Computed values

vdW-DF-C09 run on Sc3NiAl4 (Im-3m, No. 229) (remark: doubtful: it includes the strain energy of another functional's geometry) finished: energy of mixing from ScAl and NiAl in the Pm-3m structure = 174.1 meV/atom